Computed values

TiTa2NbC4 in P2/m was studied in PBEsol, where its electronic DOS in a window of about ±0.4 eV centered on the Fermi energy equals 0.311 states/eV per atom. A substitutional gold impurity at the cobalt site (AuCo) (site 1 of 4) in Fe$_{3}$Co$_{4}$Ni$_{5}$ in No. 25 (doped with 25% gold) was studied in PBEsol, where its electronic DOS in a window of about ±0.4 eV centered on the Fermi energy equals 0.848 states/eV per atom, its spin polarization P close to the Fermi level equals -51.88 %, its net spin magnetisation per cell equals 16 μB and its highest spin moment of any atom equals 2.874 μB. A substitutional cobalt impurity at the nickel site (CoNi) (site 2 of 3) in Ni$_{3}$PtSi$_{4}$ in No. 6 (substituted fraction x = 1/12) was studied in LDA, where its electronic DOS in a window of about ±0.4 eV centered on the Fermi energy equals 0.289 states/eV per atom. A neutral H vacancy in ThCu2H2 in P6/mmm (30-atom cell) was studied in PBEsol, where its electronic DOS in a window of about ±0.4 eV centered on the Fermi energy equals 0.498 states/eV per atom.